Crystal, System, Theory, Remark, Result
wurtzite AlN co-doped with In (4.17% of cation sites) and Lu (4.17% of cation sites), "zero external stress, single Al44In2Lu2N48 SQS cell, lowest-lying free (unconstrained) switching path found, 48-f.u. cell", r2SCAN+rVV10, not checked against measurements, "transition-state energy for polarization switching, relative to the initial polar state 85.1 meV per formula unit"
wurtzite Al0.75Sc0.25N with C on 4.17% of the anion sites and O on 4.17% of the anion sites, "stress-free, one quasi-random Al36Sc12C2N44O2 cell, lowest unconstrained path found for polarization reversal in 48 formula units", r2SCAN+rVV10, not checked against measurements, "transition-state energy for polarization switching, relative to the initial polar state 63.6 meV per formula unit"
Zn-doped polar orthorhombic ZrO2 (Pca2₁) with Zn on 3.12% of cation sites and charge-compensating vacancies on 1.56% of O sites, "(111) film, -2% biaxial strain, Zr31ZnO63 SQS cell, homogeneous polarization switching via the tetragonal phase", GGA-PBEsol, not checked against measurements, "transition-state energy for polarization switching, relative to the initial polar state 25.6 meV per formula unit; reaction energy of polarization switching, E_final − E_initial, without dopant rearrangement 8.9 meV per formula unit; Ps along c (ΔP/2) 52.7 μC cm⁻²"
polar orthorhombic Pca21 phase of ZrO2 codoped with nitrogen on 1.56% and chlorine on 1.56% of the anion sites, "unstressed, Zr32O62NCl simulation cell, polarization switching of 32 f.u. along the lowest unconstrained path identified", r²SCAN, not checked against measurements, "transition-state energy for polarization switching, relative to the initial polar state 40.9 meV per formula unit"
"Y-doped ferroelectric orthorhombic HfO2 (Pca2_1) with 12.5% of the cations substituted, the dopants clustered on neighboring sites and charge-compensating vacancies on 3.12% of the O sites", "unstressed, Hf28Y4O62 simulation cell, polarization switching of 32 f.u. along the lowest unconstrained path identified", r²SCAN, not checked against measurements, "transition-state energy for polarization switching, relative to the initial polar state 26.4 meV per formula unit"
polar orthorhombic ZrO2 (space group Pca2_1) with 3.12% of the cations replaced by Sc and 1.56% of the anions replaced by H, "0 GPa, one Zr31ScO63H quasirandom supercell, spatially uniform +P to −P switching, tetragonal pathway", r2SCAN+rVV10, not checked against measurements, "transition-state energy for polarization switching, relative to the initial polar state 41.4 meV per formula unit; reaction energy of polarization switching, E_final − E_initial, without dopant rearrangement 3.1 meV per formula unit; Ps along c (ΔP/2) 52.3 μC cm⁻²"
Eu-doped polar orthorhombic ZrO2 (Pca2₁) with Eu on 6.25% of cation sites and charge-compensating vacancies on 1.56% of O sites, "0 GPa, one Zr30Eu2O63 quasirandom supercell, spatially uniform +P to −P switching, tetragonal pathway", r2SCAN+rVV10, not checked against measurements, "transition-state energy for polarization switching, relative to the initial polar state 28.3 meV per formula unit; reaction energy of polarization switching, E_final − E_initial, without dopant rearrangement 17.4 meV per formula unit; Ps along c (ΔP/2) 47.3 μC cm⁻²"
polar orthorhombic (Pca21) Hf0.5Zr0.5O2 with Ba on 6.25% of the cation sites and compensating vacancies on 3.12% of the O sites, "(001) film at -2% biaxial strain, one quasi-random Hf15Zr15Ba2O62 cell, uniform polarization reversal with oxygen crossing the cation planes, through Pbcm", HSE06 on r2SCAN+rVV10 geometries, not checked against measurements, "transition-state energy for polarization switching, relative to the initial polar state 128.7 meV per formula unit"
wurtzite Al0.75Sc0.25N with Mg on 4.17% of the cation sites and Zr on 4.17% of the cation sites, "stress-free, one quasi-random Al32Sc12Zr2Mg2N48 cell, lowest unconstrained path found for polarization reversal in 48 formula units", r²SCAN, not checked against measurements, "transition-state energy for polarization switching, relative to the initial polar state 65.4 meV per formula unit"
polar orthorhombic Hf0.5Zr0.5O2 (space group Pca2_1) with 6.25% of the cations replaced by La and 3.12% of the anions replaced by H, "σ = 0, Hf15Zr15La2O62H2 SQS (one configuration), homogeneous P reversal through Pbcm, O anions traversing the metal planes", r²SCAN, not checked against measurements, "transition-state energy for polarization switching, relative to the initial polar state 150.5 meV per formula unit; reaction energy of polarization switching, E_final − E_initial, without dopant rearrangement 1.2 meV per formula unit; Ps along c (ΔP/2) 66.9 μC cm⁻²"
polar orthorhombic Pca21 phase of HfO2 with sulfur on 3.12% of the anion sites, "zero stress, Hf32O62S2 supercell, homogeneous switching with the polar and spacer layers exchanging roles", GGA-PBEsol, not checked against measurements, "transition-state energy for polarization switching, relative to the initial polar state 90.7 meV per formula unit; reaction energy of polarization switching, E_final − E_initial, without dopant rearrangement 36.0 meV per formula unit; Ps along c (ΔP/2) 55.2 μC cm⁻²"
N-doped Pca2₁ ZrO2 with N substituting on 3.12% of the anion sublattice and compensating O vacancies on 1.56% of O sites, "(111) film strained +2% biaxially, Zr32O61N2 model cell, O migrating across the cation planes during uniform switching via Pbcm", GGA-PBEsol, not checked against measurements, "transition-state energy for polarization switching, relative to the initial polar state 159.3 meV per formula unit; reaction energy of polarization switching, E_final − E_initial, without dopant rearrangement 15.5 meV per formula unit; Ps along c (ΔP/2) 69.6 μC cm⁻²"
wurtzite ZnO with Na on 25% of the cation sites and In on 25% of the cation sites, "stress-free, one quasi-random Zn24Na12In12O48 cell, uniform polarization reversal through the layered hexagonal structure", r²SCAN, not checked against measurements, "transition-state energy for polarization switching, relative to the initial polar state 19.8 meV per formula unit; reaction energy of polarization switching, E_final − E_initial, without dopant rearrangement -5.4 meV per formula unit; Ps along c (ΔP/2) 62.3 μC cm⁻²"
Ba-doped polar orthorhombic Hf0.5Zr0.5O2 (Pca2₁) with Ba on 3.12% of cation sites and charge-compensating vacancies on 1.56% of O sites, "(111) film, 0% biaxial strain, Zr16Hf15BaO63 SQS cell, homogeneous polarization switching via the tetragonal phase", GGA-PBEsol, not checked against measurements, "transition-state energy for polarization switching, relative to the initial polar state 64.7 meV per formula unit; reaction energy of polarization switching, E_final − E_initial, without dopant rearrangement 47.1 meV per formula unit; Ps along c (ΔP/2) 48.8 μC cm⁻²"
wurtzite Al0.67Sc0.33N with Zn on 4.17% of the cation sites and O on 4.17% of the anion sites, "stress-free, one quasi-random Al30Sc16Zn2N46O2 cell, uniform polarization reversal through the layered hexagonal structure", LDA, not checked against measurements, "transition-state energy for polarization switching, relative to the initial polar state 54.2 meV per formula unit; reaction energy of polarization switching, E_final − E_initial, without dopant rearrangement 8.8 meV per formula unit"
"AlN (wurtzite), Y content 8.33% of cation sites", "film orientation (0001), +1% biaxial strain, single quasi-random Al44Y4N48 supercell, lowest unconstrained path located for switching 48 formula units", GGA-PBEsol, not checked against measurements, "transition-state energy for polarization switching, relative to the initial polar state 67.2 meV per formula unit"